When MgInF3 in C2/m is calculated with r²SCAN+rVV10, the bulk modulus is 25 GPa. When HoFe4Al8 in I4/mmm is calculated with r2SCAN, the bulk modulus is 120 GPa. When GaSe$_{2}$ in Pm is calculated with r²SCAN+rVV10, the bulk modulus is 25 GPa. When CuBiSrOSe$_{2}$ in P2$_{1}$/m is calculated with r2SCAN, the bulk modulus is 52 GPa. We ran r2SCAN on IrRh$_{4}$Fe in Pmmm and found that its bulk modulus is 266 GPa. When CaAgSF in P4/nmm is calculated with r2SCAN, the bulk modulus is 72 GPa. We ran r2SCAN on Cu$_{2}$CaSi in R$\bar{3}$m and found that its bulk modulus is 74 GPa. We ran r²SCAN+U on MgCoMnF6 in P-31c and found that its bulk modulus is 96 GPa.